Calculated properties

Task: estimate the r2SCAN meta-GGA result for WNi₂Au (space group P4/mmm, no. 123) (at the lattice parameters of WNi₂Cu).
Answer: density of states within about 0.2 eV of the Fermi level 0.508 states/eV per atom, mean Fermi velocity 4.942 10⁵ m/s, Drude plasma energy (mean over directions) 6.226 eV, Drude plasma energy (in the basal plane) 6.516 eV, Drude plasma energy (along c) 5.602 eV and resistivity times mean free path, ρλ (mean over directions) 8.086 10⁻¹⁶ Ω m²